Simulation summary

alpha-quartz silica [P3_221, No. 154], Al–F defect pair (Al_{Si}–F_{O}), charge -1, spin 1/2, about C1 symmetry, nucleus: O with 2 Si at 1.61 to 1.65 Å, 1.65 Å from the atom with the most spin by PBEsol on HSE06 geometries (remark: this charge is never the stable one) → Fermi contact hyperfine coupling a_iso of ¹⁷O -80.9 MHz, electron–nuclear dipolar coupling constant T for ¹⁷O (A∥ = A_iso + 2T) -16.4 MHz, ¹⁷O quadrupole coupling constant -4.26 MHz, spin-up minus spin-down electron count in the atom's Voronoi cell 0.109 electrons
monoclinic HfO2 [P21/c], interstitial Mo, charge +2, spin 1, about Ci symmetry, nucleus: O with 1 Mo at 2.05 Å and 3 Hf at 2.16 to 2.20 Å, 2.05 Å from the atom with the most spin, mean of 2 alike by DD-PBE0 on HSE06 geometries (remark: the ground state is unsure) → Fermi contact hyperfine coupling a_iso of ¹⁷O -1.65 MHz, electron–nuclear dipolar coupling constant T for ¹⁷O (A∥ = A_iso + 2T) 3.49 MHz, ¹⁷O quadrupole coupling constant 2.19 MHz, spin-up minus spin-down electron count in the atom's Voronoi cell 0.098 electrons